Calculated properties

Within transition-state theory on rev-vdW-DF2//r²SCAN+rVV10, the reaction O-H* + ZrCp(NMe2)3 → O-Zr(C5H5)(NMe2)2* + HNMe2 (ZrCp(NMe2)3 = (cyclopentadienyl)tris(dimethylamido)zirconium) at a full inhibitor layer of (dimethylamino)trimethylsilane (bound by SiMe3(NMe2) + H* → SiC3H9* + C2H7N; 2.5 per nm²), less one molecule per cell, on amorphous HfO2 with 6.7 OH per nm² (1.19 nm² cell, gas at 10 Pa) (remark: not checked against measurements; a higher saddle may lie on the way; an unconfirmed saddle; one patch of a glass that a learned potential made; the separated products may be too high; with estimated vibrations) is found to have a log10 of the site-normalized net reaction rate in s⁻¹ at 150 °C, with competing channels neglected of -4.8, a log10 of the site-normalized net reaction rate in s⁻¹ at 250 °C, with competing channels neglected of -5.0 and a log10 of the site-normalized net reaction rate in s⁻¹ at 350 °C, with competing channels neglected of -5.2.